{"compound": "Cr deposited on c-BN(001)", "method": "r2SCAN", "energy per unit interface area [J/m2]": 4.35}
{"compound": "AgZn deposited on In2AsP(001)", "method": "r2SCAN", "energy per unit interface area [J/m2]": 0.58}
{"compound": "Ti3Rh5 deposited on Si(100)", "method": "r2SCAN", "energy per unit interface area [J/m2]": 0.08}
{"compound": "YCo3 deposited on β-Ga2O3(-201)", "method": "r2SCAN", "energy per unit interface area [J/m2]": -3.84}